Crystal & Space group & System & Functional & Remark & Result \\
\hline
ZnSb2O6 & P42/mnm & Li on Zn's site & DD-RSH-CAM & further charges may be stable & transition level above valence band (0/-1) 1.64 eV; transition level below conduction band (0/-1) 2.46 eV \\
rhombohedral Ca3SiO5 & R3m & O vacancy, site 3a at 0 0 0.94 & r2SCAN with HSE06 band edges & further charges may be stable; The perfect crystal gains by a distortion that a defect or a carrier set off in another calculation, so it is probably unstable at 0 K, and these numbers are for the undistorted form & transition level above valence band (+2/+1) 3.20 eV; transition level below conduction band (+2/+1) 1.62 eV; transition level above valence band (+1/0) 4.32 eV; transition level below conduction band (+1/0) 0.50 eV \\